Computed values

| Crystal | Symmetry | Case | Method | Remark | Result |
|---|---|---|---|---|---|
| InP (indium monophosphide) | F-43m, No. 216 | As replacing In at the coherent twin interface with (111) twin plane, a rotation twin, charge 0 | r2SCAN (VASP) | - | Bader charge of As at the site nearest the fault plane 0.4 e; d_min(As–P) at the site closest to the fault plane 2.544 Å; off-center displacement of As at the site closest to the fault plane 0.00 Å; arsenic Bader net charge away from the fault (bulk-like site) 0.4 e; shortest As–P bond length far from the fault 2.549 Å; As off-site displacement (far from the fault plane) 0.00 Å |
| gas-phase reaction LaCp2(nPr) → LaCp2 + nPr | - | - | a collision-limit estimate on PBE0-D3(BJ) | not checked against measurements | log10 of the upper-bound first-order rate constant (s⁻¹) in the high-pressure limit at 200 °C -8.4; log10 of the upper-bound first-order rate constant (s⁻¹) in the high-pressure limit at 300 °C -3.6; log10 of the upper-bound first-order rate constant (s⁻¹) in the high-pressure limit at 400 °C -0.2 |
| InGaZnO4 quenched into the amorphous state at 270 K ps⁻¹ | - | O atom (bonded to 2 Ga and 1 Zn; 3.38 Å from the defect) at interstitial H (charge +1; as a hydroxyl; nearest metals Zn at 2.3 Å, Zn at 2.4 Å, Ga at 2.5 Å, Ga at 2.8 Å and In at 3.2 Å) | r²SCAN | not checked against measurements; a learned potential made the glass; without the cell's charged background, about 0.2 eV higher per unit of positive charge; with the core hole its sign may differ | initial-state contribution to the O 1s binding energy shift from the average over O atoms in the defect-free film 0.58 eV; O 1s BE shift (initial state only, same atom, defective minus pristine) -0.15 eV |
| monoclinic HfO2(-111) with hydroxyl coverages of 2.3 OH/nm² (terminal) and 2.3 OH/nm² (bridging) | - | reaction O-Hf(C5H5)(NMe2)2* + O3 → O-Hf(C5H5)(NMe2)(NMeCH2-OOOH)* (oxidant's insertion; following O-H* + HfCp(NMe2)3 → O-Hf(C5H5)(NMe2)2* + HNMe2; the grafted Hf is bonded to two O of the surface), 1.31 nm² cell | transition-state theory on HSE06-D3(BJ)//r2SCAN+rVV10 | not checked against measurements; a barrierless path may exist; a higher saddle may lie on the way; one determinant describes ozone poorly | log10(rate/s⁻¹) per free site from the gas at 1 Torr, 300 °C 1.7; log10(rate/s⁻¹) per free site from the gas at 1 Torr, 400 °C 1.9 |
| reaction Ni(acac)2(g) + Si2H6(g) → NiSi2(s) + 2 CH3C(O)CHCCH2(g) + 2 H2(g) + 2 H2O(g) | - | acac: acetylacetonate | RPBE//rev-vdW-DF2 | this method missed its lab check, putting depositions too far uphill | ΔE_rxn (electronic) 1.59 eV; reaction free energy ΔG(T = 200 °C, pi = 1 bar for each gas) -1.50 eV; reaction free energy ΔG(T = 300 °C, pi = 1 bar for each gas) -2.10 eV; reaction free energy ΔG(T = 400 °C, pi = 1 bar for each gas) -2.70 eV |
| defect complex of an oxygen vacancy and an added nitrogen atom near the a-Al2O3/a-InGa3Zn2O8 heterointerface | - | 2.6 Å into the amorphous InGa3Zn2O8 from interface 1 | HSE | one site in one model | integrated spin density in charge state -1 0.00 μB; length of the shortest bond formed by the N atom, with Ga, charge state -1 1.872 Å; net atomic charge on the N atom from IAO population analysis, charge state -1 -1.23 e |
| diamond cubic elemental silicon | - | Rh_Si, charge 0, spin 1/2, about C3v symmetry, nucleus: Si with 4 Si at 2.35 to 2.36 Å, 3.79 Å from the atom with the most spin, mean of 3 alike | PBEsol on HSE06 geometries | sensitive to the k-mesh | spin-up minus spin-down electron count in the atom's Voronoi cell 0.025 electrons |
| substitutional Cr on the Mo site with an adjacent H adatom in freestanding single-layer 2H-MoS2 | - | - | HSE | a hybrid suits the metal reservoir poorly; a lower bound, as the guest's own compounds aren't counted; not checked against measurements | neutral-state formation energy ΔHf (Mo-rich limit, Cr in equilibrium with bcc Cr and H with H2 gas) 2.32 eV; neutral-state formation energy ΔHf (S-rich limit, Cr in equilibrium with bcc Cr and H with H2 gas) -0.60 eV |
| SiO2(101) (α-cristobalite, 4.9 single silanols/nm²) | - | reaction O-AlEt2* + NH2 → O-AlEt(CH2CH2)* + NH3 (hydrogen abstraction by a radical; following O-H* + AlEt3 → O-AlEt2* + C2H6; the grafted Al is bonded to one O and one OH of the surface), 1.63 nm² cell | HSE06-D3(BJ)//r2SCAN+rVV10 | not checked against measurements; depends by tenths of an eV on whether the radical is hydrogen-bonded; depends on whether the radical takes a hydrogen bond | forward barrier from the adsorbed state 0.33 eV; energy of the transition state with respect to the infinitely separated reactants -0.25 eV; reverse barrier from the adsorbed products 1.02 eV; overall barrier for reaction and desorption, taken as the largest uphill energy difference from any earlier to any later state 0.74 eV |
| bare A face of GaAs(111) reconstructed with 2×2 periodicity | - | neutral In atom on Ga's site, 1.66 nm² cell | HSE06-D3(BJ)//r2SCAN+rVV10 | r2SCAN+rVV10 missed its lab check | segregation energy from the fifth atomic layer to the top atomic layer (negative if favourable) -0.14 eV; segregation energy, E(atomic layer 3) − E(atomic layer 5) -0.09 eV |
| reaction Rh(SiH3)(CO)2(g) + e⁻ → Rh(SiH3)(CO)(g) + CO⁺(g) + 2e⁻ | - | - | B2GP-PLYP-D3(BJ)//ωB97X-D3(BJ) | not checked against measurements | thermochemical threshold Eth(0 K) 15.61 eV |
| adsorbed layer of I atoms on Al/Ni-terminated NiAl(110) | - | 0.94 nm² cell | optB88-vdW//rev-vdW-DF2 | not checked against measurements | average formation energy per adsorbate at a coverage of 7.5 nm⁻², relative to gas-phase I2 -1.34 eV; average formation energy per adsorbate at a coverage of 8.5 nm⁻², relative to gas-phase I2 -1.24 eV |
| bare C54-TiSi2(001) | - | surface Ti atom (bonded to 8 Si, and to F of the adsorbate; level with the adsorbate-free surface's top heavy atom; one of 3 alike) beside intact adsorbed hexafluorobutadiene, coverage 0.64 per nm² | r2SCAN+rVV10 | the thin slab distorts; the surface is metastable, as it has a lower form; at best metastable, as a reacted form is lower | minimum Ti–Si bond length 2.56 Å; longest Ti–Si bond length 3.00 Å; surface–adsorbate Ti–F bond length 2.15 Å |
| the reaction IrCl(CO)3(g) + 1/2 SiH4(g) → Ir(s) + 1/2 SiCl2(g) + 3 CO(g) + H2(g) | - | - | rev-vdW-DF2 | this method missed its lab check, putting depositions too far uphill | ΔE_rxn (electronic) 1.83 eV; reaction free energy ΔG(T = 200 °C, pi = 1 bar for each gas) -0.29 eV; reaction free energy ΔG(T = 300 °C, pi = 1 bar for each gas) -0.68 eV; reaction free energy ΔG(T = 400 °C, pi = 1 bar for each gas) -1.08 eV |
| gaseous ZrBr3 | - | name: zirconium tribromide | ωB97M-V//ωB97X-D3(BJ) | a ground state's spin is unsure; spin-contaminated | E(anion, optimized) − E(anion, neutral geometry) -0.15 eV |
| 4H-carborundum | - | vanadium-for-silicon substitution neighboring antisite silicon on the carbon sublattice, 4H polytype, charge +2, Cs symmetry, local vibrational mode: the 4th highest of 5, mostly of atoms other than the defect's Si, in a phonon gap | r²SCAN | - | kinetic energy fraction of the mode localized on a C neighbor at 1.92 Å from the defect Si 0.32; fraction of the mode's kinetic energy on a nearby C atom (larger contribution of 2 such atoms) 0.19; mode kinetic energy fraction on the smaller contributor of 2 nearby C atoms 0.16 |
| W substituting for Al at the Σ5 (310)[001] symmetric tilt grain boundary in RhAl with the CsCl structure | - | one solute atom per 0.84 nm² | r²SCAN | not checked against measurements | change in Griffith work of interfacial separation per solute atom (Rice-Wang, negative if embrittling), solute at the energetically preferred site on either fracture surface 0.04 eV; work of separation with solute minus that without, per area (solute at the most stable site of either fracture surface) 0.01 J m⁻²; energy to transfer the solute from a substitutional site in bulk RhAl to its most stable site on either fracture surface -1.43 eV |
| Cu_5 on Ge(100)-(2×1) fully terminated by H at one H per dimer atom | - | unreacted with the surface | r2SCAN+rVV10 | this method missed its lab check; rests on an intact structure that is metastable against reacting with the surface | energy of the heaped or upright form less the flat-lying form -0.01 eV |
| adsorbed Ni(CH2CHCH2)2 on the Ni-terminated (100) surface of δ-Ni2Si (axis convention b < a < c) | - | - | rev-vdW-DF2 | this method missed its lab check | E_ads (negative if bound) -2.87 eV; E_form (ref. Ni(s), CH4(g), H2(g)) 4.45 eV |
| subsurface H_i beneath Ni/Si-terminated NiSi(111) | - | axes b < a < c, 1.3 H atoms/nm², most stable site 2.15 to 4.3 Å deep | rev-vdW-DF2 | this method missed its lab check on pure metals | dissolution energy of hydrogen (reference: 0.5 H2 gas, negative means exothermic) 0.85 eV; ΔE vs. H(ads) 1.48 eV |
| hydrolytic Si–N scission mediated by aqueous H3PO4 in a Si(NH2)2F-NHSiH3 cluster representing silicon nitride | - | 3 further explicit waters, etchant at 1 mol/L, associative path | LC-ωPBE-D3(BJ)/SMD//B3LYP-D4 | this method missed its lab check; probably overstates the barrier, as another protonated group would leave first; ωB97M-V's Si-N barriers are far below those from measured etch rates | activation free energy at 25 °C (largest rise from the reactants or any earlier minimum, on or off the pathway) 99.9 kJ mol⁻¹; log10(k_Eyring/s⁻¹) per bond at 25 °C with 1 mol/L etchant -4.7 |
| otherwise clean Si(001)-2×1 having one Ga atom as dimer partner of the first atom | - | reaction Cl* + H* → HCl(g) (recombinative desorption) at neighbouring atoms of two dimers in one row (Si-Cl and Si-H), 2.36 nm² cell | rev-vdW-DF2//r2SCAN+rVV10 | not checked against measurements | overall reaction energy, products separated 2.61 eV; surface reaction energy excluding product desorption 2.19 eV; energy cost of desorbing the gaseous product from the surface 0.42 eV |
| β-Si3N4 (0001) facet functionalized with NH2 at 6.0/nm² and NH at 6.0/nm² | - | C atom (bonded to H, O and 2 C; one of 4 alike) of intact adsorbed Hf(OiPr)4, coverage 0.67 per nm² | r2SCAN on r2SCAN+rVV10 geometries | - | Q_Bader of C (ground state) 0.62 e; atoms-in-molecules (AIM) charge on C with the core vacancy present and its charge counted -0.53 e; gain in QTAIM electron population of the adsorbate due to the core hole (exaggerates the charge transfer) 0.07; highest minus lowest initial-state C 1s core-level shift (CLS) among like atoms 0.18 eV |
| Y4PtGa12 | Im-3m, No. 229 | r2SCAN structure | r2SCAN+SOC | - | ρ₀λ figure of merit in the constant-mean-free-path approximation 27.9 ×10⁻¹⁶ Ω m² |
| Cl⁺ fragment ion production via e⁻ + Sn(GeH3)Cl3 → Sn(GeH3)Cl2 + Cl⁺ + 2e⁻ in the gas phase | - | - | PBE0-D3(BJ)//ωB97X-D3(BJ) | not checked against measurements | thermochemical threshold Eth(0 K) 16.59 eV |
| clean (110)-oriented RuAl surface | - | Ti atom (bonded to 4 F, and to Ru of the surface) of intact adsorbed TiF4, coverage 1.00 per nm² | r2SCAN ΔSCF on r2SCAN+rVV10 geometries | not checked against measurements; less sure for a transition metal in a compound | Ti 2p3/2 chemical shift from titanium bonded to 4 F in the free TiF4 molecule, vacuum-referenced by adding the adsorbate-free surface's work function -7.01 eV; initial-state contribution to ΔCEBE(Ti 2p3/2) w.r.t. Ti bonded to 4 F in an isolated TiF4 molecule, with the work function φ of the adsorbate-free slab added -1.97 eV; relaxation contribution to the Ti 2p3/2 chemical shift relative to Ti bonded to 4 F in the free TiF4 molecule, after addition of the adsorbate-free substrate's work function -5.04 eV |
| the first transition state in the aqueous oxidation of the Si-As bond of SiH2(OH)-AsH2 (a cluster model of arsenic-doped silicon) by HO2⁻ | - | 3 further explicit waters, etchant at 1 mol/L, multistep oxidation; at this point: Si-O forms | ωB97M-V/SMD//B3LYP-D4 | - | Wiberg bond index (WBI) for the Si-As bond to the departing group 0.95; IAO atomic charge at the Si centre 0.96 e; net atomic charge of the leaving As from IAO population analysis -0.11 e; forming-bond Si–O Wiberg index 0.14 |
| defect complex of an oxygen vacancy and an added fluorine atom near the a-Al2O3/a-In3GaZn2O8 heterointerface | - | 5.2 Å into the amorphous Al2O3 from interface 1 | HISS | one site in one model; a nearby site is lower; a lower state of another sort isn't counted; a lower structure may be missing; not checked against measurements | binding energy of F relative to a free F atom (positive if bound), Fermi level at the VBM of amorphous In3GaZn2O8 2.84 eV; energy required to remove the F atom to a free atom, with the Fermi level at midgap of amorphous In3GaZn2O8 4.43 eV; binding energy Eb referenced to an isolated F atom, positive for a bound state, for the Fermi level at the conduction band minimum of amorphous In3GaZn2O8 6.03 eV |
| amorphous mixed oxide of indium, gallium and zinc in the atomic proportions 2:3:1 | - | O atom (bonded to 1 In and 2 Ga; 2.61 Å from the defect) at interstitial H (charge -1; as H on metal; nearest metals In at 1.8 Å, Ga at 1.8 Å, Zn at 2.8 Å, Ga at 3.0 Å and In at 3.1 Å) | r²SCAN | not checked against measurements; a learned potential made the glass; usually not the lowest form at this charge; without the cell's charged background, about 0.2 eV higher per unit of positive charge; with the core hole its sign may differ | initial-state contribution to the O 1s binding energy shift from the average over O atoms in the defect-free film -0.61 eV; O 1s BE shift (initial state only, same atom, defective minus pristine) -0.41 eV |
| gaseous Ge(OH)(OtBu) | - | name: (tert-butoxo)(hydroxo)germanium | r2SCAN-D4//ωB97X-D3(BJ) | not checked against measurements | vertical ionization potential 9.04 eV; adiabatic ionization potential 8.71 eV; adiabatic electron affinity 0.28 eV; anion vertical detachment energy 0.70 eV |
| isolated slab with 12 metal-atom layers built from bulk ferroelectric Pca21 ZrO2 in the (011) orientation | - | polar axis c, with 1 × (F⁻ added on the positive face and O replaced by F on the negative face) per 38 Å² cell | one-shot HSE06 on r2SCAN+rVV10 orbitals and geometries | not checked against measurements | surface formation energy (mean of both faces, relative to the crystal and free HF and H2O at 0 K) 0.82 J m⁻²; E − E_ref (ref.: bulk monoclinic P21/c with isolated HF and H2O at 0 K) 224.3 meV per cation; energy of the parent bulk crystal relative to the bulk monoclinic (P21/c) phase 62.4 meV per cation |
| atomic I adsorbed on Si-terminated CoSi2(111) precovered with 6.3 I per nm² | - | 1.12 nm² cell | rev-vdW-DF2 | - | net QTAIM charge on the adsorbate -0.29 e; change in work function due to adsorption -0.10 eV; ω_max of the adsorbate (harmonic) 118 cm⁻¹ |